| Crystal | System | Theory | Remark | Result |
|---|---|---|---|---|
| CH3C(C)CHC* + O* -> CH2C(C)CHC* + OH* on Ru (0001) | - | harmonic transition-state theory on optB88-vdW//rev-vdW-DF2 | the same calculation in rev-vdW-DF2 missed its lab check on barriers | log10 of the forward rate constant in s⁻¹ (200 °C, per site at unit coverages) -2.3; log10 of the forward rate constant in s⁻¹ (300 °C, per site at unit coverages) 0.3; log10 of the forward rate constant in s⁻¹ (400 °C, per site at unit coverages) 2.1; log10 of the backward rate constant in s⁻¹ (300 °C, per site at unit coverages) 6.4 |
| clean NiSi(010) (Pnma setting, b the shortest axis) | surface Ni atom (bonded to 4 Si, and to N of the adsorbate; level with the adsorbate-free surface's top heavy atom) beside adsorbed atomic N, coverage 0.89 per nm² | r²SCAN+rVV10 | the thin slab distorts; the surface is metastable, as it has a lower form | shortest bond length Ni-Si 2.23 Å; longest bond length Ni-Si 2.43 Å; bond length Ni-N (to the adsorbate) 1.98 Å |
| Rb–Hg pair (neutral atoms, isolated) | lowest electronic state found | scalar-relativistic r²SCAN | - | energy of the next electron configuration found above the lowest (3 Å apart) 0.50 eV; energy of the next electron configuration found above the lowest (3.25 Å apart) 0.67 eV; energy of the next electron configuration found above the lowest (3.5 Å apart) 0.82 eV |
| the gas-phase reaction WHF5 → WF4 + HF | - | ωB97M-V//PBE0-D3(BJ) | not checked against measurements | activation enthalpy at 298 K (one step) 137.3 kJ/mol; Gibbs energy of activation at 298 K and 1 bar (one step) 134 kJ/mol; Gibbs energy of activation at 500 K and 1 bar (one step) 132 kJ/mol; Gibbs energy of activation at 700 K and 1 bar (one step) 130 kJ/mol |
| bare W(110) | reaction [C2H6N]* + AlMe2(OiPr) → Me* + [C2H6N]AlMe(OiPr) (AlMe2(OiPr) = isopropoxodimethylaluminium) at a full inhibitor layer of bis(dimethylamino)dimethylsilane (bound by SiMe2(NMe2)2 → SiC4H12N* + C2H6N*; 1.3 per nm²), 1.48 nm² cell, gas at 10 Pa | transition-state theory on r²SCAN+rVV10 | not checked against measurements; from a constrained structure, not a true saddle; the separated products may be too high; the top may be a constrained point on the way into the layer; with estimated vibrations | log10 of the net rate per site in s⁻¹, ignoring competing reactions (150 °C) -10.3; log10 of the net rate per site in s⁻¹, ignoring competing reactions (250 °C) -8.6; log10 of the net rate per site in s⁻¹, ignoring competing reactions (350 °C) -7.4 |
| SiH3(NMe2) adsorbed on fluorinated rutile TiO2(110), with 5.2 terminal F and 5.2 bridging F per nm² | coverage 0.87 per nm², reacted: its Si on 2 F, rearranged, and in the adsorbate 1 Si-H bond opened and 1 N-H bond formed | HSE06-D3//r²SCAN+rVV10 | not checked against measurements; electrons probably enter the slab's conduction band, so it's sensitive to the cell and method; depends on the slab's thickness; the surface is metastable, as it has a lower form; other products may be lower | reactive adsorption energy from the gas (negative if exothermic) -3.02 eV |
| hexagonal HfRuP | (0001) top surface, current in that plane and perpendicular to [11-20], single crystal with fully diffuse surfaces | PBEsol + a Boltzmann size-effect model | not checked against measurements; its bulk resistivity comes from a calculation that missed its lab check; the lattice has imaginary phonons at 295 K in one or more functionals; the mean free path is too short for Boltzmann transport to be reliable | square-wire resistivity at 295 K (5 nm wide) 502 μΩ cm; square-wire resistivity at 295 K (10 nm wide) 462 μΩ cm; square-wire resistivity at 295 K (20 nm wide) 442 μΩ cm |
| gas-phase MoO2I2 + AlH(CH3)2 ligand-exchange product complex before dissociation into MoH(O)2I and Al(CH3)2I | singlet | PW6B95-D3(BJ)//ωB97X-D3(BJ) | not checked against measurements | enthalpy at 298 K relative to the separated reactants -166.4 kJ/mol |